First-principles data

Ni(dmap)2 adsorbed on Ni/Si-terminated NiSi(111) precovered with 1.3 dmap per nm², 1.54 nm² cell, dmap: 1-dimethylamino-2-propoxide
functional: r2SCAN+rVV10//rev-vdW-DF2
remark: the same calculation in rev-vdW-DF2 missed its lab check on clean surfaces; an adsorbed state may be short-lived
change in adsorption energy relative to the clean surface (positive = weaker binding): 0.57 eV

bare Nb(110), ordered monolayer of the carboxylic acid C11H5F17O2 (R-COOH → RCOO* + ½ H2, R = 1H,1H,2H,2H-perfluorodecyl)
functional: optB88-vdW on rev-vdW-DF2 geometries
remark: not checked against measurements; a small difference, which magnifies errors; at one density or more, a carboxylate has bent over, and binds through its carbon too
ΔE_rxn per additional molecule for a coverage change from 2.61 to 3.26 nm⁻² (exothermic if negative): -5.5 eV
ΔE_rxn per additional molecule for a coverage change from 3.26 to 3.72 nm⁻² (exothermic if negative): -3.0 eV

one Zn atom filling a monovacancy 2.3 Å beneath the Ru(10-11) surface
functional: BEEF-vdW on rescaled rev-vdW-DF2 geometries
remark: the same calculation in rev-vdW-DF2 missed its lab check on pure metals
ΔE_sub (Zn from Zn(s), Ru to Ru(s)): 0.62 eV
ΔE_seg (this site minus the equivalent site at 4.4 Å depth): 0.19 eV

slab of Si₀.₅Ge₀.₅(100) with OH and H bonded to the Si and Ge atoms of each dimer, respectively, on alternating sides of the row, etch step (*GeH)(*Si)2Si(OH) + HF(g) + H2O(g) → (*Si)2SiF(OH) + *GeH2 + H2O(g) (HF breaking the Si-Ge dimer bond, with H2O as the proton's relay), central Si, starting bonds to O/Si/Si/Ge = 1.66/2.35/2.36/2.47 Å, dissociation of the 2.47 Å bond, 1.22 nm² per cell
functional: r2SCAN+rVV10
remark: one random arrangement of the alloy
Δμ⊥ per cell (outward positive, post-step minus pre-step surface, any gas product gone): -0.08 e Å

amorphous Al₂O₃/amorphous InGaZn₄O₇ heterostructure, O atom (bonded to 3 Zn at 1.88 to 2.00 Å and 1 Sn at 2.24 Å; bonded to the added Sn; 6.1 Å into the amorphous InGaZn4O7 from the other interface) at Sn on Zn's site with added H (charge +1; 6.2 Å into the amorphous InGaZn4O7 from the interface) in a stack
functional: HSE06
remark: one small model of the interface; includes a wider rearrangement of the stack
ground-state intrinsic atomic orbital (IAO) charge on the oxygen atom: -1.25 e

zinc-blende gallium phosphide in F-43m, No. 216, Au replacing Ga (Au_Ga), charge +1, spin 3/2, about Td symmetry, nucleus: Ga with 4 P at 2.36 Å, 6.67 Å from the atom with the most spin, mean of 12 alike
functional: r2SCAN on HSE06 geometries
remark: the ground state is unsure; the isotropic part lacks core polarization; in a test radical the isotropic part was over 25% off the all-electron value
⁶⁹Ga isotropic hyperfine coupling: -3.81 MHz
anisotropic part (A∥ − a_iso)/2 of the ⁶⁹Ga hyperfine interaction: -0.14 MHz

amorphous In-Zn-O with In:Zn = 1:5, O atom (bonded to 4 Zn; 3.30 Å from the defect) at an O vacancy holding one H (charge -1; as H on metal; the missing O was bonded to 1 In and 3 Zn; nearest metals Zn at 1.6 Å, Zn at 1.9 Å, In at 2.1 Å, Zn at 2.5 Å and Zn at 3.1 Å)
functional: LAK on r2SCAN geometries
remark: such values missed their lab check; a learned potential made the glass; it may ionize in a larger cell; metals trap two of the electrons, and in HSE06 such forms are almost never as stable as charge +1; the sign means little, as η is near 1
C_Q (e²qQ/h) of ¹⁷O: 1.92 MHz

Y-doped polar orthorhombic Hf₀.₂₅Zr₀.₇₅O₂ (Pca2₁) with Y on 6.25% of cation sites and charge-compensating vacancies on 1.56% of O sites, stress-free, one Zr₂₃Hf₇Y₂O₆₃ SQS, homogeneous ferroelectric reversal along the tetragonal-mediated path
functional: r2SCAN+rVV10
remark: this method missed its lab check; real films switch at far lower fields
intrinsic coercive field for forward switching, from the steepest slope of the energy path: 8.9 MV/cm
ideal coercive field from the steepest point of the switching energy profile, backward: 6.9 MV/cm